Simulation summary

## aqueous conversion of [VO(C2H5O7P2)(OH)(H2O)2]²⁻ (distorted octahedral, doublet, ligand bound by 2 phosphoryl O, protonated at alcohol O and phosphoryl O) to [VO(C2H5O7P2)(OH)(H2O)]²⁻ (square pyramidal, doublet, ligand bound by 2 phosphoryl O, protonated at alcohol O and phosphoryl O), balanced by liquid water; ligand, in any protonation state: 1-hydroxyethane-1,1-diphosphonate
LC-ωPBE-D3(BJ)/SMD//B3LYP-D4 with no outer waters results
remark: not checked against measurements
Gibbs energy change under standard-state conditions at 25 °C: 1.1 kJ mol⁻¹

## a-InGaO (In:Ga = 2:1), Ga atom (bonded to 5 O at 1.86 to 2.01 Å), no defects, quench #4
r2SCAN results
remark: such values missed their lab check; a learned potential made the glass
⁷¹Ga quadrupole coupling constant (C_Q): -15.8 MHz
quadrupole asymmetry parameter η: 0.26

## zinc(II) selenide, aluminum–nitrogen complex (Al_{Zn}–N_{Se}), charge 0, atom: Al with 1 N at 1.85 Å and 3 Se at 2.48 Å, part of the defect
HSE06 ΔSCF on r2SCAN geometries results
remark: such values missed their lab check, which had only other elements
Al 2p BE shift referenced to the aluminum-on-zinc defect with charge +1: -0.63 eV

## amorphous oxide with a metal composition of In:Ga:Zn = 2:3:1, In atom (bonded to 5 O; 3.85 Å from the defect) at an O vacancy (charge +2; the missing O was bonded to 1 In, 2 Ga and 1 Zn; nearest metals In at 2.0 Å, Ga at 2.0 Å, Zn at 2.2 Å, Ga at 2.4 Å and Ga at 3.4 Å)
r2SCAN results
remark: not checked against measurements; a learned potential made the glass; includes a lasting rearrangement of the glass; without the cell's charged background, about 0.2 eV higher per unit of positive charge; with the core hole its sign may differ
In 1s BE shift (initial state only) vs. mean In BE of the defect-free film: 0.30 eV
initial-state indium 1s core-electron binding energy minus that of the same atom without the defect: -0.09 eV

## protonolysis reaction WO(OH)2F2(g) + H2O(g) → WO(OH)3F(g) + HF(g)
transition-state theory with Eckart tunneling on PW6B95-D3(BJ)//ωB97X-D3(BJ) results
remark: the same calculation in ωB97M-V missed its lab check on rates
decadic logarithm of the reaction rate constant in cm³ per molecule per second at 100 °C in the high-pressure limit: -15.4
decadic logarithm of the reaction rate constant in cm³ per molecule per second at 200 °C in the high-pressure limit: -15.2
decadic logarithm of the reaction rate constant in cm³ per molecule per second at 300 °C in the high-pressure limit: -15.0
decadic logarithm of the reaction rate constant in cm³ per molecule per second at 400 °C in the high-pressure limit: -14.9

## c-boron arsenide, molybdenum interstitial, BTE-RTA at 300 K, neutral defect density of 1e20 cm^-3
HSE06 (partly with r2SCAN force constants) + T-matrix and Boltzmann transport results
remark: the same calculation in r2SCAN missed its lab check; from a small supercell, whose images affect the defect strongly
phonon frequency at 50% cumulative lattice thermal conductivity: 1.3 THz
phonon MFP at 50% thermal conductivity accumulation: 1700 nm

## zinc blende silicon carbide, silver atom occupying a silicon lattice site, net spin moment: 3 μB for charge 0, 2 μB for charge -1
DD-r2SCAN + one-dimensional multiphonon theory with HSE06 coupling results
remark: the spin is unsure; other routes probably dominate; such values missed their lab check badly, and real capture can be far faster
direct MPE hole capture cross section at room temperature (initial charge -1): 5.5e-24 cm²

## aqueous [Ba(C2H7O7P2)(H2O)6]⁺, dodecahedral, singlet, ligand bound by 2 phosphoryl O, protonated at alcohol O and phosphoryl O ×3; ligand, in any protonation state: 1-hydroxyethane-1,1-diphosphonate
ωB97M-V/SMD//B3LYP-D4 with no outer waters results
energy of the highest occupied molecular orbital: -10.150 eV
energy of the lowest unoccupied molecular orbital (which may be diffuse): 0.282 eV
continuum solvation energy: -360.9 kJ mol⁻¹
μ (center-of-mass origin): 17.70 D

## trinickel silicide (Pm-3m), I bound to the Ni vacancy, I coordinated by 11 Ni and 1 Si, one Si displaced from its lattice site onto the Ni sublattice
PBEsol on rescaled r2SCAN geometries results
remark: not checked against measurements; the lowest interstitial has a host atom off its site, which may take a high barrier to reach; the whole cell distorts with the interstitial, so it may depend much on the cell's size; the small cell strains the interstitial, raising its energy
binding energy of interstitial iodine to the vacancy excluding ZPE (positive for attraction): 4.57 eV
Eb(I–vacancy) for interstitial I (positive = bound, incl. r²SCAN ZPE): 4.57 eV

## antipolar Pbca phase of Hf0.5Zr0.5O2 with Sc and P substituted on 6.25% and 6.25% of the cation sites, respectively, σ = 0, single SQS configuration, Hf14Zr14Sc2P2O64
r2SCAN+rVV10 results
volume per cation: 33.32 Å3

## the aqueous cleavage of the Ge-F bond of Ge(OH)3-F by HF, 3 further explicit waters, etchant at 1 mol/L, associative path
r2SCAN-D4/SMD//B3LYP-D4 results
remark: this method missed its lab check
ΔG of the reactant complex vs. separated reactants (25 °C): 12.1 kJ mol⁻¹
Gibbs energy of activation for TS1 measured from the separated reactants (Ge-F formation and H transfer, 25 °C): 16.8 kJ mol⁻¹
ΔG(separated reactants → intermediate adduct) at 25 °C: -9.5 kJ mol⁻¹
free-energy change from the separated reactants to the second transition state (Ge–F bond scission accompanied by hydrogen transfer) at 25 °C: 17.5 kJ mol⁻¹
ΔG of the product complex vs. separated reactants (25 °C): 12.1 kJ mol⁻¹

## amorphous In-Ga oxide (In:Ga = 1:1), O atom (bonded to 1 In and 2 Ga at 1.81 to 2.27 Å), defect-free, quenched sample 7
r2SCAN results
remark: such values missed their lab check; a learned potential made the glass
¹⁷O quadrupolar coupling constant C_Q: 3.85 MHz
quadrupole asymmetry parameter η: 0.28